Computed values

When K4Fe2O5(100) in P21/c (outermost layer K, subsurface O) is calculated with r²SCAN+U, the shift of the outer K atoms toward the vacuum, relative to the slab midplane is -0.04 Å.

We ran DFT (r2SCAN) on CaSnO3(10-14) in R-3 (outermost layer O, subsurface 2 O) and found that its shift of the outer O atoms toward the vacuum, relative to the slab midplane is -0.10 Å.

We ran DFT (r2SCAN) on MoIr3(0001) in P63/mmc (outermost layer MoIr3, subsurface MoIr3) and found that its shift of the outer Mo atoms toward the vacuum, relative to the slab midplane is -0.08 Å and its shift of the outer Ir atoms toward the vacuum, relative to the slab midplane is -0.05 Å.

When MgHgCd2Se4(001) in I-42m (outermost layer half a plane of Cd, subsurface 2 Se) is calculated with r²SCAN+rVV10, the shift of the outer Cd atoms toward the vacuum, relative to the slab midplane is -1.35 Å.